Simulation summary

Calculations on Zr_Al–H_i in AlN (charge +1, spin 1/2, about Cs symmetry, nucleus: N with 4 Al at 1.90 to 1.92 Å and 1 H at 2.04 Å, 2.04 Å from the atom with the most spin, mean of 2 alike) with HSE06 (remark: this charge is never the stable one) yield an isotropic hyperfine parameter A_iso of ¹⁴N of 13.5 MHz, a nitrogen-14 anisotropic hyperfine parameter (A∥ − a)/2 of 4.54 MHz, a ¹⁴N quadrupole coupling constant e²qQ/h of 0.39 MHz, a quadrupolar asymmetry parameter ηQ of 0.31, a net spin within the atom's Voronoi cell of 0.083 electrons and a net s-electron spin within the atom's projector augmented-wave sphere of 0.006 electrons.